Calculated properties

Task: estimate the GGA-PBEsol result for niobium oxide arsenate [No. 129].
Answer: static k value 15.4

Q: What does PBE+D3(BJ) give for AlBP2 [No. 187]?
A: The ρ is 2.684 g/cm3, the ⟨dNN⟩ is 2.096 Å, the a-axis lattice constant is 3.271 Å, the length of lattice vector c is 26.64 Å and the mean bond length between the P site and its 3 nearest neighbours is 2.118 Å.

Q: What does GFN1-xTB (tight binding) give for CGe2Si [No. 156] (under 8 GPa pressure)?
A: The volume per atom is 17.4 Å³/atom.

Q: What does PBE+D3(BJ) give for MgO4Sn3 [No. 38]?
A: The volume per atom is 17.3 Å³/atom.